Simulation summary

Formula, Space group, Case, Functional, Remark, Result
AlIn₃N₃P, "P3m1, trigonal", -, GGA-PBEsol, -, softest optical mode frequency at q = 0 (negative if unstable) 37.16 cm^-1
Al₃Hg₃S₃IBr₂, "P31m, trigonal", -, SOGGA, -, harmonic mean of the directional hole effective masses 0.158 m₀; Voigt–Reuss–Hill shear modulus 7.33 GPa; VRH Young's modulus 19.17 GPa; Γ-point frequency of the computational cell's topmost phonon branch 489.3 cm^-1; ν (Hill average) 0.308
SnPd₂La₂, "Immm, orthorhombic", -, r²SCAN, -, formation enthalpy -0.96 eV/atom
Ag₂ZnPt, "P-6m2, hexagonal", -, SevenNet-0 (machine-learned potential), -, Voigt–Reuss–Hill shear modulus 24.84 GPa; VRH Young's modulus 69.69 GPa; c11 178.9 GPa; c12 125.2 GPa; c13 87.32 GPa; c33 140.4 GPa
CaBa₂S₃, "P-3m1, trigonal", -, r²SCAN, -, ε_s 12.8
ordered Hf₂In₀.₅Ga₀.₅O, "P-6m2, hexagonal", -, GGA-PBEsol, -, c33 218.4 GPa; c44 78.46 GPa; ν (Hill average) 0.300; polycrystalline P-wave velocity 4.508 km/s; polycrystalline shear wave velocity 2.408 km/s; Debye temperature (elastic) 320.2 K
GaIn₂As₂Sb, "P3m1, trigonal", uniaxial strain ε = -0.8% along [0001], r²SCAN, -, V/N 28.6 Å3/atom
Ba4SiGeTe4Se4, Pm, -, vdW-DF2, -, formation enthalpy -1.24 eV/atom
SnHg₄S₄Te, "R3m, rhombohedral", -, PET-OMat-S (machine-learned potential), without LO-TO splitting, highest optical phonon frequency at Γ 186 cm^-1
ordered Sc₀.₅In₀.₅N, "R3m, rhombohedral", -, DFT-LDA, -, harmonic mean of the directional hole effective masses 0.518 m₀
Ir₂EuGe₂, "Fmmm, orthorhombic", -, GGA-PBEsol, -, unit-cell edge length a 5.852 Å; b-axis lattice constant 5.853 Å; length of lattice vector c 10.44 Å; mass density 12.67 g cm⁻³; average nearest-neighbor distance 2.601 Å; average distance d_avg from Eu to the 16 nearest atoms 3.264 Å
MgCaSi₂P₄, "I-4, tetragonal", -, r²SCAN, -, harmonic mean of the directional hole effective masses 0.507 m₀; Γ-point frequency of the computational cell's topmost phonon branch 509.6 cm^-1
RhCsTe₂, "R-3m, rhombohedral", -, HSE, -, formation enthalpy -0.79 eV/atom
BiGaO2S, P4mm, -, DFT-LDA, -, Debye temperature (elastic) 337.3 K
MgTlO6I, P312, at 12 GPa, HSE, -, softest optical mode frequency at q = 0 (negative if unstable) 92.66 cm^-1
ordered Hf₀.₅Ti₀.₅GeO₄, "I-4, tetragonal", -, HSE06+BSE, -, ground-state direct-exciton binding energy 0.628 eV; optical gap (lowest bright exciton) 3.722 eV; n_BSE(589 nm) 2.315